[HSE06 on r2SCAN geometries] amorphous oxide of Ga and Zn in the atomic ratio 1:1, Zn atom (bonded to 4 O at 1.90 to 2.04 Å) (the higher in coupling of 2 such), defect-free, melt-quenched sample 8 (remark: such values missed their lab check; a learned potential made the glass; the sign means little, as η is near 1): ⁶⁷Zn NQCC (C_Q) = -21.4 MHz
[HSE06 on r2SCAN geometries] amorphous oxide of Ga and Zn in the atomic ratio 1:5, Zn atom (bonded to 4 O; 3.53 Å from the defect) at an O vacancy (charge 0; the missing O was bonded to 2 Ga and 1 Zn; nearest metals Ga at 1.6 Å, Ga at 1.8 Å, Zn at 2.5 Å, Zn at 3.0 Å and Zn at 3.4 Å) (remark: such values missed their lab check; a learned potential made the glass): ⁶⁷Zn NQCC (C_Q) = -12.5 MHz
[LAK on r2SCAN geometries] amorphous multicomponent oxide with In, Ga and Zn cations in a mole ratio of 2:1:3, Zn atom (bonded to 5 O; 2.55 Å from the defect) at interstitial H (charge -1; as H on metal; nearest metals In at 1.9 Å, In at 2.5 Å, In at 2.5 Å, Zn at 2.5 Å and Ga at 2.7 Å) (remark: such values missed their lab check; a learned potential made the glass; usually not the lowest form at this charge): ⁶⁷Zn NQCC (C_Q) = -27.9 MHz
[HSE06 on r2SCAN geometries] amorphous oxide of Ga and Zn in the atomic ratio 1:2, Zn atom (bonded to 4 O; to 5 O without the defect; 4.00 Å from the defect) at an O vacancy (charge 0; the missing O was bonded to 4 Zn; nearest metals Zn at 1.5 Å, Zn at 1.6 Å, Zn at 1.9 Å, Zn at 2.2 Å and Zn at 3.1 Å) (remark: such values missed their lab check; a learned potential made the glass): ⁶⁷Zn NQCC (C_Q) = 39.0 MHz
[LAK on r2SCAN geometries] amorphous multicomponent oxide with In, Ga and Zn cations in a mole ratio of 1:3:6, Zn atom (bonded to 4 O; to 5 O without the defect; 3.82 Å from the defect) at interstitial H (charge -1; as H on metal; nearest metals Zn at 1.7 Å, Zn at 1.7 Å, Ga at 2.9 Å, Zn at 3.1 Å and Ga at 3.4 Å) (remark: such values missed their lab check; a learned potential made the glass; usually not the lowest form at this charge): ⁶⁷Zn NQCC (C_Q) = 51.1 MHz
[HSE06 on r2SCAN geometries] amorphous oxide of In and Zn in the atomic ratio 1:5, Zn atom (bonded to 5 O; 3.89 Å from the defect) at an O vacancy holding one H (charge +1; as H on metal; the missing O was bonded to 4 Zn; nearest metals Zn at 1.9 Å, Zn at 2.0 Å, Zn at 2.2 Å, Zn at 2.3 Å and Zn at 2.7 Å) (remark: such values missed their lab check; a learned potential made the glass): ⁶⁷Zn NQCC (C_Q) = 10.3 MHz